DFT results

When TaNbO5 (Pmm2) (+1% biaxial strain in the (100) plane) is calculated with PBE, the strain energy per atom is 2.190 meV/atom and the mean biaxial stress (tension positive) is 2.649 GPa.
When zinc metastannate (ZnSnO3) (No. 161) (-3.6% biaxial strain in the (0001) plane) is calculated with PET-OMAD-S (machine-learned potential), the strain energy per atom is 30.49 meV/atom and the mean biaxial stress (tension positive) is -12.29 GPa.
When alpha-silicon nitride (+1% biaxial strain in the (11-20) plane) is calculated with GFN1-xTB (tight binding), the strain energy per atom is 2.520 meV/atom and the mean biaxial stress (tension positive) is 3.462 GPa.
We ran PBE on CuGa2Al3O8 (Cm) (+2.25% shear strain between [001] and [010]) and found that its strain energy per atom is 1.128 meV/atom and its shear component of the stress tensor is 1.441 GPa.